Simulation summary

With PBE0-D3(BJ), we obtain for the gas-phase reaction SeCl(SH) → SeCl + SH a d(Se-S) to the leaving ligand in the reactant of 2.148 angstrom, a total Mayer-Wiberg bond order to the leaving ligand of 1.11, a relaxed stretching force constant of the bond being broken of 244 N/m, a Bader charge of the leaving ligand in the reactant of -0.08 e and an electronic dissociation energy to unrelaxed fragments of 264 kJ/mol.